The etch reaction Cu(s) + 2 CH3COOH(g) → Cu(CH3COO)2(g) + H2(g) of Cu(s) (Fm-3m) was studied in rev-vdW-DF2//r2SCAN+rVV10 (remark: only r2SCAN+rVV10 has a lab check's verdict), where its overall reaction energy, normalized per atom removed equals 1.64 eV.

Within RPBE//r2SCAN+rVV10, the reaction La* + 3 F* + SiI4(g) → La vacancy + LaF2I(g) + SiFI3(g) at a top La atom (originally bonded to 9 F) on LaF₃(0001) surface (cell area 1.33 nm²) (remark: r2SCAN+rVV10 missed its lab check on which materials etch) is found to have an overall reaction energy, normalized per atom removed of 2.62 eV.

The reaction Hf* + 4 F* + 3 HCl(g) → Hf vacancy + HfFCl3(g) + 3 HF(g) at a top Hf atom (originally bonded to already come out onto the surface, 6.3 Å from its site, and has 6 F) on fluorinated m-HfO₂(1̄11) with 18.3 F/nm² (reconstructed surface, 1.31 nm² cell) was studied in rev-vdW-DF2//r2SCAN+rVV10 (remark: r2SCAN+rVV10 missed its lab check on which materials etch; the surface has many rebuilt forms, and lower ones may exist; the surface is metastable, as it has a lower form), where its overall reaction energy, normalized per atom removed equals 2.88 eV.

Within RPBE//r2SCAN+rVV10, the reaction Hf* + 4 F* + 3 CH3COOH(g) → Hf vacancy + HfF(CH3COO)3(g) + 3 HF(g) at a top Hf atom (originally bonded to already come out onto the surface, 6.3 Å from its site, and has 6 F) on fluorinated m-HfO₂(1̄11) with 18.3 F/nm² (reconstructed surface, 1.31 nm² cell) (remark: r2SCAN+rVV10 missed its lab check on which materials etch; the surface has many rebuilt forms, and lower ones may exist; the surface is metastable, as it has a lower form) is found to have an overall reaction energy, normalized per atom removed of 1.98 eV.

Within ωB97M-V//r2SCAN+rVV10, the reaction Hf* + 4 F* + THF(g) → Hf vacancy + HfF4(THF)(g) at a top Hf atom (originally bonded to 6 F) on HfF₄(100) surface (cell area 1.52 nm²) (remark: not checked against measurements) is found to have an overall reaction energy, normalized per atom removed of 2.59 eV.

Within RPBE//r2SCAN+rVV10, the reaction Zr* + 4 F* + 4 NH3(g) → Zr vacancy + Zr(NH2)4(g) + 4 HF(g) at a top Zr atom (originally bonded to 6 F) on ZrF₄(100) in the β phase (cell area 1.54 nm²) (remark: r2SCAN+rVV10 missed its lab check on which materials etch) is found to have an overall reaction energy, normalized per atom removed of 5.93 eV.

The reaction Zn* + 2 CF3COOH(g) → Zn vacancy holding 2 H + Zn(CF3COO)2(g) at a top Zn atom (originally bonded to 3 O) on pristine wurtzite ZnO(101̄0) (cell area 1.34 nm²) was studied in RPBE//r2SCAN+rVV10 (remark: r2SCAN+rVV10 missed its lab check on which materials etch), where its overall reaction energy, normalized per atom removed equals -0.54 eV.

Within rev-vdW-DF2//r2SCAN+rVV10, the reaction Al* + 3 HCl(g) + NH3(g) → Al vacancy holding 3 H + AlCl3(NH3)(g) at a top Al atom (originally bonded to 3 O) on bare α-Al2O3(0001) (1.37 nm² cell) (remark: not checked against measurements) is found to have an overall reaction energy, normalized per atom removed of -2.78 eV.

The etch reaction NiCl2(s) + 2 Hdmae(g) → Ni(dmae)2(g) + 2 HCl(g) (dmae = 2-dimethylaminoethoxide) of NiCl₂ (bulk) (R-3m) was studied in RPBE//r2SCAN+rVV10 (remark: only r2SCAN+rVV10 has a lab check's verdict; another spin state is close in energy), where its overall reaction energy, normalized per atom removed equals 1.26 eV.

Within ωB97M-V//r2SCAN+rVV10, the reaction Al* + 3 F* + 2 PMe3(g) → Al vacancy + AlF3(PMe3)2(g) at a top Al atom (originally bonded to 5 F) on 5-coordinate surface site on α-AlF₃(011̄2) (cell area 1.92 nm²) (remark: not checked against measurements) is found to have an overall reaction energy, normalized per atom removed of 3.35 eV.

Within r2SCAN+rVV10, the reaction Zn* + 2 Cl* + THF(g) → Zn vacancy + ZnCl2(THF)(g) at a top Zn atom (originally bonded to 4 Cl) on δ-ZnCl2(100) (1.82 nm² cell) (remark: not checked against measurements) is found to have an overall reaction energy, normalized per atom removed of 1.72 eV.

The etch reaction Rh(s) + 3 Hhfac(g) → Rh(hfac)3(g) + 1.5 H2(g) of bulk Rh (Fm-3m) was studied in r2SCAN+rVV10, where its overall reaction energy, normalized per atom removed equals 0.22 eV.

Within ωB97M-V//r2SCAN+rVV10, the reaction Mg* + 2 HCl(g) + CO(g) → Mg vacancy holding 2 H + MgCl2(CO)(g) at a top Mg atom (originally bonded to 5 O) on MgO (100) surface, no adsorbates (cell area 1.41 nm²) (remark: not checked against measurements) is found to have an overall reaction energy, normalized per atom removed of 0.68 eV.

The reaction In* + 3 F* + 2 PMe3(g) → In vacancy + InF3(PMe3)2(g) at a top In atom (originally bonded to 3 O and 3 F) on In₂O₃(111) (bixbyite, Ia-3, fluorinated surface, 3.4 F/nm²) (cell area 1.78 nm²) was studied in ωB97M-V//r2SCAN+rVV10 (remark: not checked against measurements), where its overall reaction energy, normalized per atom removed equals 4.03 eV.

Within HSE06-D3(BJ)//r2SCAN+rVV10, the reaction Mg* + 2 Cl* + 2 NMe3(g) → Mg vacancy + MgCl2(NMe3)2(g) at a top Mg atom (originally bonded to 5 Cl) on MgCl₂(101̄4) surface (cell area 1.56 nm²) (remark: not checked against measurements) is found to have an overall reaction energy, normalized per atom removed of 0.86 eV.

The reaction Sn* + 4 F* + 3 Hhfac(g) → Sn vacancy + SnF(hfac)3(g) + 3 HF(g) at a top Sn atom (originally bonded to 5 O and 1 F) on fluorinated rutile SnO₂(110) surface with F coverage of 9.3 nm⁻² (cell area 1.29 nm²) was studied in ωB97M-V//r2SCAN+rVV10 (remark: r2SCAN+rVV10 missed its lab check on which materials etch; sensitive to the slab's thickness), where its overall reaction energy, normalized per atom removed equals 5.45 eV.

Within r2SCAN+rVV10, the reaction Ti* + 4 F* + 3 Hhfac(g) → Ti vacancy + TiF(hfac)3(g) + 3 HF(g) at a top Ti atom (originally bonded to 4 O and 2 F) on anatase TiO₂(101) covered with 10.3 F per nm² (cell area 1.16 nm²) (remark: this method missed its lab check on which materials etch; the last uptake includes an O atom's return to its site) is found to have an overall reaction energy, normalized per atom removed of 3.99 eV.

The etch reaction LiF(s) + 2 pyridine(g) → LiF(py)2(g) (py = pyridine) of bulk LiF (Fm-3m) was studied in ωB97M-V//r2SCAN+rVV10 (remark: only r2SCAN+rVV10 has a lab check's verdict), where its overall reaction energy, normalized per atom removed equals 1.19 eV.

The reaction Ga* + 3 F* + HI(g) → Ga vacancy + GaF2I(g) + HF(g) at a top Ga atom (originally bonded to 3 F and 2 O) on fluorinated β-Ga₂O₃(010) with 11.6 F/nm² (cell area 1.37 nm²) was studied in rev-vdW-DF2//r2SCAN+rVV10 (remark: r2SCAN+rVV10 missed its lab check on which materials etch; the surface is metastable, as it has a lower form), where its overall reaction energy, normalized per atom removed equals 3.35 eV.

Within rev-vdW-DF2//r2SCAN+rVV10, the etch reaction HfF4(s) + 2 HCl(g) → HfF2Cl2(g) + 2 HF(g) of HfF₄ (bulk) (C2/c) (remark: only r2SCAN+rVV10 has a lab check's verdict) is found to have an overall reaction energy, normalized per atom removed of 2.39 eV.

The reaction Co* + 2 PF3(g) → Co(PF3)2(g) at the added Co atom (originally bonded to 3 Co) on adatom-bearing Co(0001) (cell area 1.31 nm²) was studied in RPBE//r2SCAN+rVV10 (remark: not checked against measurements), where its overall reaction energy, normalized per atom removed equals 0.94 eV.

Within r2SCAN+rVV10, the reaction Ga* + 3 F* + 2 Sn(acac)2(g) → Ga vacancy + GaF(acac)2(g) + 2 SnF(acac)(g) at a top Ga atom (originally bonded to 5 F) on fivefold site of GaF₃(011̄2) (cell area 2.01 nm²) (remark: this method missed its lab check on which materials etch) is found to have an overall reaction energy, normalized per atom removed of 3.17 eV.

Within rev-vdW-DF2//r2SCAN+rVV10, the etch reaction NiF2(s) + Hhfac(g) → NiF(hfac)(g) + HF(g) of NiF₂ (bulk) (P42/mnm) (remark: only r2SCAN+rVV10 has a lab check's verdict) is found to have an overall reaction energy, normalized per atom removed of 1.83 eV.

Within rev-vdW-DF2//r2SCAN+rVV10, the reaction Hf* + 4 F* + 2 Al(CH3)3(g) → Hf vacancy + HfF2(CH3)2(g) + 2 AlF(CH3)2(g) at a top Hf atom (originally bonded to 6 F) on amorphous HfOF2 (1.39 nm² cell) (remark: r2SCAN+rVV10 missed its lab check on which materials etch; one site of one small amorphous model) is found to have an overall reaction energy, normalized per atom removed of 2.62 eV.